{"formula": "LiLu2NbO6", "sg": "P21/c", "case": "(010) in-plane biaxial strain of -0.8%", "xc": "DFT-PBEsol", "mean atomic volume [Å^3/atom]": 11}
{"formula": "Mg2ZnAl", "sg": "P63/mmc", "xc": "AM05", "mean atomic volume [Å^3/atom]": 19}
{"formula": "Sc2Ni3MnGe4", "sg": "P-4m2", "xc": "DFT-r2SCAN", "remark": "doubtful", "mean atomic volume [Å^3/atom]": 15}
{"formula": "BaZrS3", "sg": "I4/mcm", "xc": "DFT-PBEsol", "mean atomic volume [Å^3/atom]": 24}